Calculated properties

Task: estimate the PBEsol result for SrBr2 [Pnma] (remark: doubtful: it includes the strain energy of another functional's geometry).
Answer: energy of formation -2.30 eV per atom
Experimentally, SrBr2 (P4/n) has a formation enthalpy of -716 kJ/mol (298 K).